DFT results

1. monoclinic NbTi5C6 [C2/m], (010) facet, 9.2-Å-thick slab: HSE06 (remark: doubtful: it includes the strain energy of another functional's geometry) γ_surf 3.9 J m-2
2. hexagonal BaPdGa [P6_3/mmc]: rev-vdW-DF2 elastic constant C33 53.95 GPa, elastic constant C44 10.00 GPa, ν (Hill average) 0.409
3. tetragonal Ba2V5O9 [P4/mmm]: vdW-DF2 density of electronic states g(E) within roughly 0.4 eV on either side of the Fermi level 0.402 states/eV per atom
4. rhombohedral In2PbBr6 [R3], Hg dopant on an In site (site 1 of 2), substitution level 1/8: PBEsol net spin magnetic moment per cell 1 Bohr magnetons, largest single-site spin moment (m_max) 0.117 Bohr magnetons
5. BaGd2O4 [Fd-3m], neutral Ba vacancy, 28-atom cell: r²SCAN net spin magnetic moment per cell 54 Bohr magnetons, largest single-site spin moment (m_max) 6.915 Bohr magnetons
6. MnN [I4/mmm], As substituting for Mn, 1 in 16: PBEsol+DMFT largest long-lived d-shell local moment in the paramagnetic state 3.603 Bohr magnetons, largest instantaneous d-shell moment m_inst 3.809 Bohr magnetons
7. Au6Ag5Ge [Immm]: r²SCAN+SOC density of electronic states g(E) within roughly 0.4 eV on either side of the Fermi level 0.301 states/eV per atom
8. trigonal Al3PSb2 [P3m1], neutral Al vacancy (site 2 of 6), 36 atoms per supercell: PBEsol calculated energy gap between occupied and unoccupied states 0.000 eV